DFT results

crystal & symmetry & case & theory & cell spin magnetic moment [μB] & largest single-site spin moment (m$_{max}$) [μB] \\
\hline
orthorhombic GeGa$_{2}$O$_{4}$ & Ama2 & point defect Cd$_{Ga}$, 1/12 substitution & r2SCAN meta-GGA & 1 & 0.181 \\
Ag2CrGaF8 & Cmmm & neutral Ag vacancy, 24-atom cell & r2SCAN meta-GGA & 5 & 2.413 \\